Q: What does r2SCAN give for SrLa₄In₅ [P4/mmm]?
A: The cell volume per atom is 31.5 Å³ per atom.

Task: estimate the r2SCAN+rVV10 result for Hg2AsCl2 [C2/m].
Answer: Cl 3p electron count per atom (filled states) 5.7 and band center ε_3p − E_VBM of occupied Cl states -1.78 eV

Task: estimate the r2SCAN+rVV10 result for PuOCl₂ [Immm].
Answer: Cl 3p electron count per atom (filled states) 5.3 and band center ε_3p − E_VBM of occupied Cl states -2.91 eV

Q: What does r2SCAN+rVV10 shifted to the HSE06 gap give for AuGa₅Te₈ [C2]?
A: The theoretical absorption onset energy minus bandgap is 0.82 eV, the direct absorption edge (α = 10 μm⁻¹) is 1.90 eV, the absorption coefficient at 589 nm from direct transitions is 18 per μm and the photovoltaic efficiency limit of a 0.5 μm film from direct optical transitions is 12.2 %.

Q: What does r2SCAN give for CsK₂OsO₄ [I4̄m2]?
A: The effective hole mass parallel to the ab plane is 35 m_0 and the c-axis hole effective mass is 40 m_0.

Q: What does r2SCAN give for RbTlPb₂F₆ [Amm2]?
A: The ΔEf is -2.46 eV atom⁻¹.

Q: What does r2SCAN give for Mg₂PtGe [P6₃/mmc]?
A: The cell volume per atom is 17.6 Å³ per atom.

Q: What does r2SCAN+SOC give for Sr₃AcRhO₆ [R3̄c]?
A: The spin-orbit-induced spin splitting in the valence band is 0.00 meV, the k-linear spin-splitting coefficient of the valence band is 0.00 eV Å, the magnitude of the conduction-band spin splitting is 0.00 meV and the k-linear conduction-band spin-splitting coefficient is 0.00 eV Å.

Task: estimate the r2SCAN result for Gd2Pd2O7 [Fd-3m].
Answer: VB1–VB2 splitting in the spin channel of the VBM 0.00 eV

Q: What does r2SCAN give for Mg2Ir5SiB2 [P4/mbm]?
A: The imaginary part of the interband dielectric function at 0.5 eV is 37, the imaginary part of the interband dielectric function at 0.75 eV is 36, the imaginary part of the interband dielectric function at 1 eV is 17, the imaginary part of the interband dielectric function at 1.25 eV is 13, the imaginary part of the interband dielectric function at 1.5 eV is 13 and the imaginary part of the interband dielectric function at 2 eV is 13.

Task: estimate the r2SCAN result for VRh₅Zn₂ [I4/mmm].
Answer: CIE 1976 lightness 87, CIE a* 0.00, CIELAB yellow-blue coordinate b* -2 and metric chroma C*ab 2

Q: What does r2SCAN give for Y₃In₂Al₂ [C2/m]?
A: The unscreened Drude plasma frequency ħω_p is 3.01 eV, the minimum Drude plasma frequency over polarization directions is 2.74 eV, the position of the lowest plasmon resonance is 12.81 eV, the −ε1/ε2 at 633 nm is 0.02, the solar absorptance of an opaque sample is 45 % and the luminous transmittance of a 10 nm thick film is 32 %.

Task: estimate the r2SCAN result for Y₆MnGa₂ [P6̄2m].
Answer: magnetic moment per atom 0.04 μB/atom

Task: estimate the r2SCAN result for Hf₃MoB₄ [Pm].
Answer: Hf-5d N(EF) per eV per Hf atom 0.48, Mo-4d N(EF) per eV per Mo atom 0.85 and B-2p N(EF) per eV per B atom 0.080

Task: estimate the r2SCAN result for NiInGa4 [P21/m].
Answer: hyperbolic bandwidth 0.00 eV and ⟨ε2^inter⟩ (800–2500 nm) 78

Q: What does HSE06 give for GaAlAsP [R3m]?
A: The theoretical band gap Eg is 2.10 eV.